First-principles data

1. Y4Co4Ga in C2/m: HISS density of states N(E) averaged over approximately E_F ± 0.2 eV 0.443 states/eV per atom
2. BaCaPt in P4/nmm, (100) surface, 11.8 Å film: HSE03 density of states N(E) averaged over approximately E_F ± 0.2 eV 0.495 states/eV per atom